When SiH3N(CH3)2* → N(CH3)2* + SiH3* on silicon-terminated C54-TiSi2(111) with 8.8 preadsorbed CH3/nm² (1.36 nm² cell) is calculated with r²SCAN+rVV10//rev-vdW-DF2 (remark: the same calculation in rev-vdW-DF2 missed its lab check on clean surfaces' barriers; the surface itself rearranges; an adsorbed state may be short-lived; it may split as it lands; the barrier may be far too high, as the path may not begin at the reactant's lowest pose; the layer rearranges into a higher form than its reference, and a lower one may exist; may include a further rebuilding of the surface; the barrier may be far too high, as the top wasn't joined to the reactant; no saddle, as the path falls straight to the products), the energy of the proposed path's top above the adsorbed reactant is 2.13 eV.